{"compound": "decomposition of adsorbed CHCHCC to adsorbed CHCC and adsorbed CH on the Cu(111) surface", "method": "harmonic transition-state theory on RPBE//rev-vdW-DF2", "log10(k1/s⁻¹), forward step, T = 200 °C": -8.1, "log10(k1/s⁻¹), forward step, T = 300 °C": -4.5, "log10(k1/s⁻¹), forward step, T = 400 °C": -1.9, "log₁₀(k_−1/s⁻¹), reverse step, per site with θ = 1 for each reacting adsorbate, T = 300 °C": 9.4}